Computed values

r2SCAN predicts that Cu₃AsSeS₃ (space group Cm, monoclinic) has a volume of 18.9 Å³/atom.
HSE06 gives AgZnGaSe₃ (space group Cm, monoclinic) a κph(300 K) along a from HSE06 Boltzmann transport calculations of 2.59 W m⁻¹ K⁻¹, a κL along b at 300 K (BTE, HSE06) of 3.26 W m⁻¹ K⁻¹, a c-axis lattice thermal conductivity at 300 K from the Boltzmann transport equation with HSE06 of 2.70 W m⁻¹ K⁻¹, a κ-weighted median phonon MFP (HSE06, BTE, 300 K) of 116.2 nm, a direction-averaged LTC in the isotopically pure limit at 300 K (phonon BTE at the HSE06 level) of 2.87 W m⁻¹ K⁻¹ and a 4-phonon scattering normalised by total scattering for heat-transporting modes at 300 K (phonon Boltzmann equation, HSE06 hybrid DFT) of 24.7 %.
r2SCANh predicts that Rb₂Ti₆O₁₃ (space group C2/m, monoclinic) has an optical dielectric constant of 4.54, a lowest optical phonon frequency ω_opt(Γ) of 72 1/cm and a highest zone-centre vibrational frequency including the LO shift of 957 1/cm.
DD-RSH-CAM predicts that kyanite (Al2SiO5) (space group P-1) has a theoretical energy band gap of 9.94 eV. In the lab, Al2SiO5 (P-1) shows a band gap of 9.4 eV (kyanite, 300 K, normal-incidence specular reflectance).